Calculations on tetragonal ordered MgSe0.5Te0.5 (I-42d, no. 122) with hybrid DFT (HSE06) yield a Hill-averaged shear modulus GH of 15.50 GPa, a Young's modulus E in the Hill approximation of 41.52 GPa, a c11 of 55.26 GPa, a c12 of 36.93 GPa, a c13 of 36.96 GPa and a c33 of 54.96 GPa.

With PET-OMat-S+D3(BJ) (machine-learned potential), we obtain for triclinic InSe3 (P1, no. 1) a Hill-averaged shear modulus GH of 10.27 GPa, a Young's modulus E in the Hill approximation of 26.54 GPa and a νH of 0.292.

Calculations on monoclinic AlAu2Sc3Zn3 (Cm, no. 8) with MACE-MPA-0 (machine-learned potential) yield a Hill-averaged shear modulus GH of 39.26 GPa, a Young's modulus E in the Hill approximation of 101.7 GPa, a frequency of the highest optical mode at Γ in the computed cell of 296.0 cm⁻¹, a νH of 0.295, a polycrystalline longitudinal sound velocity of 4.212 km s⁻¹ and a transverse wave speed cT in a polycrystalline solid of 2.270 km s⁻¹.

Calculations on monoclinic MgPb2Se4Sn (C2/m, no. 12) with PET-MAD-S 1.6 (machine-learned potential) yield a Hill-averaged shear modulus GH of 26.13 GPa, a Young's modulus E in the Hill approximation of 66.65 GPa, a νH of 0.276, a polycrystalline longitudinal sound velocity of 3.532 km s⁻¹, a transverse wave speed cT in a polycrystalline solid of 1.966 km s⁻¹ and an elastic Debye temperature θD of 217.8 K.

Calculations on Pt3Ni2Au (P4/mmm) with MACE-MPA-0 (machine-learned potential) yield a Hill-averaged shear modulus GH of 60.07 GPa, a Young's modulus E in the Hill approximation of 164.3 GPa, a c11 of 319.1 GPa, a c12 of 133.7 GPa, a c13 of 177.5 GPa and a c33 of 250.2 GPa.

With PET-MAD-S 1.6 (machine-learned potential), we obtain for Ba8Mg2InSn (I4/mmm) a Hill-averaged shear modulus GH of 7.86 GPa, a Young's modulus E in the Hill approximation of 19.44 GPa, a frequency of the highest optical mode at Γ in the computed cell of 157.0 cm⁻¹, a mixing energy relative to Ba4MgIn and Ba4MgSn in the P4/mmm structure of -5.366 meV/atom, a νH of 0.237 and a polycrystalline longitudinal sound velocity of 2.405 km s⁻¹.

With MACE-MPA-0 (machine-learned potential), we obtain for Co5Ga (C2/m) a Hill-averaged shear modulus GH of 77.45 GPa, a Young's modulus E in the Hill approximation of 202.5 GPa, a νH of 0.307, a polycrystalline longitudinal sound velocity of 5.612 km s⁻¹, a transverse wave speed cT in a polycrystalline solid of 2.959 km s⁻¹ and an elastic Debye temperature θD of 437.6 K.

Calculations on hexagonal InOSr3 (P6_3/mmc, no. 194) with MACE-MPA-0 (machine-learned potential) yield a Hill-averaged shear modulus GH of 13.50 GPa, a Young's modulus E in the Hill approximation of 35.69 GPa, a c11 of 62.29 GPa, a c12 of 27.33 GPa, a c13 of 11.04 GPa and a c33 of 76.69 GPa.

Calculations on tetragonal CCa4Fe4N3P4 (I4mm, no. 107) with PET-OMat-S (machine-learned potential) yield a Hill-averaged shear modulus GH of 81.16 GPa, a Young's modulus E in the Hill approximation of 200.7 GPa, a frequency of the highest optical mode at Γ in the computed cell of 962.0 cm⁻¹, a mixing energy relative to CaFePN and CaFePC in the P4/nmm structure of -2.162 meV/atom, a νH of 0.236 and a polycrystalline longitudinal sound velocity of 7.452 km s⁻¹.

With PET-OMat-S (machine-learned potential), we obtain for cubic Fe3Mg4Nb4Ni4Ru (P-43m, no. 215) a Hill-averaged shear modulus GH of 52.74 GPa, a Young's modulus E in the Hill approximation of 140.7 GPa, a frequency of the highest optical mode at Γ in the computed cell of 339.7 cm⁻¹, a mixing energy relative to MgNbRuNi and MgNbFeNi in the F-43m structure of 0.807 meV/atom, a νH of 0.334 and a polycrystalline longitudinal sound velocity of 5.475 km s⁻¹.

Calculations on monoclinic AlIn2Ir4Sn3 (P2/m, no. 10) with PET-OMat-S (machine-learned potential) yield a Hill-averaged shear modulus GH of 49.81 GPa, a Young's modulus E in the Hill approximation of 132.8 GPa, a frequency of the highest optical mode at Γ in the computed cell of 292.1 cm⁻¹, a mixing energy relative to Ir4In3Sn3 and Ir4Al3Sn3 in the P2/m structure of -21.64 meV/atom, a νH of 0.333 and a polycrystalline longitudinal sound velocity of 4.094 km s⁻¹.

With PET-OMat-S+D3(BJ) (machine-learned potential), we obtain for monoclinic S4SeTeW3 (Cm, no. 8) a Hill-averaged shear modulus GH of 36.22 GPa, a Young's modulus E in the Hill approximation of 90.32 GPa, a frequency of the highest optical mode at Γ in the computed cell of 414.4 cm⁻¹, a mixing energy relative to W3Se5Te and W3S5Te in the Cm structure of -6.231 meV/atom and a νH of 0.247.

Calculations on CdHg2Zn2S5 (Cm) with PET-OMat-S (machine-learned potential) yield a Hill-averaged shear modulus GH of 22.02 GPa, a Young's modulus E in the Hill approximation of 58.50 GPa, a frequency of the highest optical mode at Γ in the computed cell of 297.9 cm⁻¹, a mixing energy relative to Hg3Zn2S5 and Cd3Zn2S5 in the Cm structure of 0.688 meV/atom, a νH of 0.329 and a polycrystalline longitudinal sound velocity of 3.924 km s⁻¹.

With MACE-MPA-0 (machine-learned potential), we obtain for trigonal GaRu3Ti2 (P-3m1, no. 164) a Hill-averaged shear modulus GH of 121.1 GPa, a Young's modulus E in the Hill approximation of 309.2 GPa, a c11 of 384.3 GPa, a c12 of 143.4 GPa, a c13 of 161.9 GPa and a c33 of 373.5 GPa.

With MACE-MPA-0 (machine-learned potential), we obtain for CdGa2HfO6 (P-3m1) a Hill-averaged shear modulus GH of 55.81 GPa, a Young's modulus E in the Hill approximation of 150.0 GPa, a c11 of 207.2 GPa, a c12 of 110.3 GPa, a c13 of 138.0 GPa and a c33 of 290.7 GPa.

Calculations on orthorhombic Au3Mg2Y3Zn (Amm2, no. 38) with PET-OMat-S (machine-learned potential) yield a Hill-averaged shear modulus GH of 22.69 GPa, a Young's modulus E in the Hill approximation of 61.44 GPa, a νH of 0.354, a polycrystalline longitudinal sound velocity of 3.534 km s⁻¹, a transverse wave speed cT in a polycrystalline solid of 1.681 km s⁻¹ and an elastic Debye temperature θD of 199.9 K.

With MACE-MPA-0 (machine-learned potential), we obtain for orthorhombic BiLa4Mg4O2Sb3 (Amm2, no. 38) a Hill-averaged shear modulus GH of 28.71 GPa, a Young's modulus E in the Hill approximation of 74.00 GPa, a frequency of the highest optical mode at Γ in the computed cell of 274.5 cm⁻¹, a mixing energy relative to Mg2La2Sb2O and Mg2La2Bi2O in the I4/mmm structure of 4.034 meV/atom, a νH of 0.289 and a polycrystalline longitudinal sound velocity of 3.952 km s⁻¹.

Calculations on Hf2SeTe3 (P-3m1) with r2SCAN+D3(BJ) yield a Hill-averaged shear modulus GH of 19.84 GPa, a Young's modulus E in the Hill approximation of 47.83 GPa, a c11 of 85.64 GPa, a c12 of 15.06 GPa, a c13 of 9.16 GPa and a c33 of 32.56 GPa.

Calculations on cubic BaMoNiO6Sr (F-43m, no. 216) with DFT (PBEsol) yield a Hill-averaged shear modulus GH of 76.33 GPa, a Young's modulus E in the Hill approximation of 196.4 GPa, a frequency of the highest optical mode at Γ in the computed cell of 774.2 cm⁻¹, a highest spin magnetic moment among all atomic sites of 1.558 μ_B, a νH of 0.286 and a polycrystalline longitudinal sound velocity of 6.307 km s⁻¹.

Calculations on monoclinic PtRhSr4 (C2/c, no. 15) with SevenNet-l3i5 (machine-learned potential) yield a Hill-averaged shear modulus GH of 10.64 GPa, a Young's modulus E in the Hill approximation of 28.15 GPa, a νH of 0.324, a polycrystalline longitudinal sound velocity of 2.759 km s⁻¹, a transverse wave speed cT in a polycrystalline solid of 1.409 km s⁻¹ and an elastic Debye temperature θD of 145.8 K.

Calculations on rhombohedral ordered Hf3Nb3Sn1.5Si0.5 (R-3, no. 148) with MACE-MPA-0 (machine-learned potential) yield a Hill-averaged shear modulus GH of 62.49 GPa, a Young's modulus E in the Hill approximation of 159.4 GPa, a c11 of 194.4 GPa, a c12 of 67.94 GPa, a c13 of 85.86 GPa and a c33 of 197.1 GPa.

With PET-MAD-S 1.6 (machine-learned potential), we obtain for SrInAlGe2 (P3m1) a Hill-averaged shear modulus GH of 33.63 GPa, a Young's modulus E in the Hill approximation of 82.81 GPa, a c11 of 102.2 GPa, a c12 of 25.89 GPa, a c13 of 29.94 GPa and a c33 of 86.96 GPa.

With SevenNet-0 (machine-learned potential), we obtain for tetragonal RhTi3Zn2 (P4mm, no. 99) a Hill-averaged shear modulus GH of 23.81 GPa, a Young's modulus E in the Hill approximation of 66.99 GPa, a c11 of 150.8 GPa, a c12 of 123.8 GPa, a c13 of 111.2 GPa and a c33 of 117.7 GPa.

Calculations on YGe2TaO8 (I-4m2) with DFT (r2SCAN) yield a Hill-averaged shear modulus GH of 88.87 GPa, a Young's modulus E in the Hill approximation of 233.1 GPa, a c11 of 370.1 GPa and a c12 of 71.18 GPa.